DFT results

compound	case	theory	remark	result
bare W(110)	reaction [C3H5O]* + Hf(NMe2)4 → NMe2* + [C3H5O]Hf(NMe2)3* (Hf(NMe2)4 = tetrakis(dimethylamido)hafnium) at a full inhibitor layer of acetone (bound by acetone → C3H5O* + ½ H2; 4.7 per nm²), less one molecule per cell,, 1.48 nm² cell	r2SCAN+rVV10	an unconfirmed saddle	Bader charge of the reacting W atom at the transition state 0.07 e; Bader charge of the reacting O atom at the transition state -1.17 e; Bader charge of the reacting Hf atom at the transition state 2.43 e; Bader charge of the reacting N atom at the transition state -1.21 e
bare Cu(111) surface	reaction Ru(EtCp)(dmpd) → Ru(dmpd)* + EtCp* (Ru(EtCp)(dmpd) = (2,4-dimethylpentadienyl)(ethylcyclopentadienyl)ruthenium) at a full inhibitor layer of aniline (bound by aniline → C6H6N* + ½ H2; 5.4 per nm²), 1.48 nm² cell, gas at 10 Pa	transition-state theory on optB88-vdW//r2SCAN+rVV10	not checked against measurements; a surface atom is drawn up, over an unknown barrier; from a constrained structure, not a true saddle; with estimated vibrations	Arrhenius activation energy of the reaction from the adsorbed state (250 °C) 2.90 eV; log10 of the rate constant of the reaction from the adsorbed state in s⁻¹ (250 °C) -14.3; log10 of the reaction probability per collision (250 °C) -27.9
a-SiO2 with a surface OH coverage of 4.1 per nm²	HfCl4 adsorbed on a full inhibitor layer of (tert-butyl)(dimethylamino)dimethylsilane (bound by SiMe2(tBu)(NMe2) + H* → SiC6H15* + C2H7N; 2.1 per nm²), less one molecule per cell,, 1.45 nm² cell, gas at 10 Pa	transition-state theory on optB88-vdW//r2SCAN+rVV10	not checked against measurements; one patch of a glass that a learned potential made; the slab has a lower form; with estimated vibrations	log10 of the equilibrium fractional coverage by the intact molecule, ignoring reactions (250 °C) -2.5
amorphous HfO2 with 6.7 OH per nm²	reaction Hf(NEtMe)4 → HfC12H32N4(H)* (in which the surface's O-H bond parts, with what it took from the surface in brackets; Hf(NEtMe)4 = tetrakis(ethylmethylamido)hafnium) at a full inhibitor layer of (dimethylamino)trimethylsilane (bound by SiMe3(NMe2) + H* → SiC3H9* + C2H7N; 2.5 per nm²), less one molecule per cell,, 1.19 nm² cell, gas at 10 Pa	transition-state theory on r2SCAN+rVV10	not checked against measurements; a product has no bond to the surface, and might desorb; crowded by its periodic images; one patch of a glass that a learned potential made; the product can fall back, so it assumes a further step that takes 1 s; with estimated vibrations	log10 of the net rate per site in s⁻¹, ignoring competing reactions (150 °C) -7.8; log10 of the net rate per site in s⁻¹, ignoring competing reactions (250 °C) -9.8; log10 of the net rate per site in s⁻¹, ignoring competing reactions (350 °C) -11.2
clean TiN (100) facet	MoCl5 adsorbed on a full inhibitor layer of butylsilane (bound by SiH3(nBu) → SiC4H11* + ½ H2; 5.6 per nm²), less one molecule per cell,, 1.78 nm² cell	transition-state theory on optB88-vdW//r2SCAN+rVV10	not checked against measurements; the adsorbed precursor is ionized, so this holds only at about one per cell; with estimated vibrations	Arrhenius activation energy of molecular desorption (400 °C) 1.04 eV; log10 of the rate constant of molecular desorption in s⁻¹ (250 °C) 6.8; log10 of the rate constant of molecular desorption in s⁻¹ (400 °C) 9.1; log10 of the rate constant of molecular desorption in s⁻¹ (550 °C) 10.5
bare Ru(0001) surface	reaction Ru(tmm)(CO)3 → Ru(tmm)(CO)2* + CO* (Ru(tmm)(CO)3 = tricarbonyl(trimethylenemethane)ruthenium) at a full inhibitor layer of benzenethiol (bound by PhSH → C6H5S* + ½ H2; 1.9 per nm²), less one molecule per cell,, 1.57 nm² cell, gas at 10 Pa	transition-state theory on optB88-vdW//r2SCAN+rVV10	not checked against measurements; an unconfirmed saddle; the inhibitors move aside, over an unknown barrier; the product can fall back, so it assumes a further step that takes 1 s; with estimated vibrations	log10 of the net rate per site in s⁻¹, ignoring competing reactions (150 °C) 3.9; log10 of the net rate per site in s⁻¹, ignoring competing reactions (250 °C) 3.3; log10 of the net rate per site in s⁻¹, ignoring competing reactions (350 °C) 2.8